Computed values

At the r2SCAN meta-GGA level, VAl3 (space group I4/mmm) (D022 structure, in shear on (010) along [100], other stresses relaxed) shows a shear stress based on instantaneous area at a shear strain γ of 21% of 24.3 GPa, a shear stress based on instantaneous area at a shear strain γ of 24.5% of 25.1 GPa, a shear stress based on instantaneous area at a shear strain γ of 28% of 24.9 GPa and a shear stress based on instantaneous area at a shear strain γ of 31.5% of 23.2 GPa.
At the r2SCAN+rVV10 level, the etch reaction MgF2(s) + 2 Hdmae(g) → Mg(dmae)2(g) + 2 HF(g) (dmae = 2-dimethylaminoethoxide) of bulk MgF2 crystal (space group P42/mnm) shows an energy of the overall reaction per atom removed of 4.20 eV.
According to harmonic transition-state theory on RPBE//rev-vdW-DF2, the reaction Ru(tmm)(CO)3* → Ru(tmm)(CO)2* + CO* on Ru(10-15) precovered with 8.9 CO per nm² (1.69 nm² cell, tmm: trimethylenemethane) (remark: may be too fast, as any rise to the separated fragments isn't counted) has a log10 of the reactive sticking probability at 300 °C, assuming no blocking by the layer of -23.3.
According to transition-state theory with Eckart tunneling on ωB97M-V//ωB97X-D3(BJ), the gas-phase protolysis Pt(acac)2 + CH3CH(CH3)OH → Pt(CH3CH(CH3)O)(acac) + Hacac (Hacac: acetylacetone (enol), acac: acetylacetonate) (remark: this method missed its lab check on rates) has a common logarithm of the limiting high-pressure reaction probability per collision at 100 °C of -20.9, a common logarithm of the limiting high-pressure reaction probability per collision at 200 °C of -16.7, a common logarithm of the limiting high-pressure reaction probability per collision at 300 °C of -14.6 and a common logarithm of the limiting high-pressure reaction probability per collision at 400 °C of -13.3.
According to BEEF-vdW on rescaled rev-vdW-DF2 geometries, Sb substituting for one Ni atom in the outermost layer of the ferromagnetic Ni(111) surface (remark: the same calculation in rev-vdW-DF2 missed its lab check on pure metals) has a substitution energy of Sb for Ni (Sb referenced to gas-phase SbH3 minus 3/2 H2, Ni to ferromagnetic bulk Ni) of -2.94 eV and a segregation energy relative to the equivalent site 4.0 Å below the surface (negative if this site is favored) of -1.57 eV.
At the optB88-vdW on rev-vdW-DF2 geometries level, an ordered monolayer of the alcohol C18H38O (R-OH → RO* + ½ H2, R = octadecyl) on bare Au(111) substrate (5.49 molecules/nm², 2 per cell) (remark: not checked against measurements; without the herringbone reconstruction) shows a per-molecule reaction energy ΔEr (from the uncoated surface and gaseous reactant, ΔEr < 0 favorable) of -1.29 eV.
According to r2SCAN+rVV10, a polar Pca2_1 Hf0.5Zr0.5O2(001) slab between the O faces of two RuO2(100) electrodes shorted together (8 cation planes thick, ordered alloy, rutile RuO2 strained to fit the film, abrupt single-domain model, polarization counted from cubic fluorite, with 1/2 O removed for each outermost cation at its top interface, polarized toward the top interface, polarity named as it started, planes counted from the interface that the polarization points away from) (remark: not checked against measurements; the film didn't stay uniform, so its phase and any polarization are only the starting ones; the relaxation didn't fully converge; an electrode reconstructed) has a N(EF) in cation plane 7 of 0.0020 per eV per cation and a N(EF) in cation plane 8 of 0.036 per eV per cation.
At the r2SCAN+rVV10 level, the band of the C-C stretch of CH bonded to two C and Hf (mixed with the bend of CH bonded to two C and Hf; the 2nd highest in wavenumber of 3 such; 5 modes per cell) at the reacting site after the step Si-H* + Hf(MeCp)2Me(OMe) → Si-Hf(MeCp)2(OMe)* + CH4 on (2×1)-reconstructed Si(100) surface with each dimer atom capped by a single H (1.2 nm² surface cell) (remark: the product may have lower forms) shows a bond length averaged over the stretching bonds of 1.416 Å, a bond-parallel Cartesian force constant k∥ between the two bonded atoms of 29.0 eV/Å² and a weight of the assigned motion in the band of 65 %.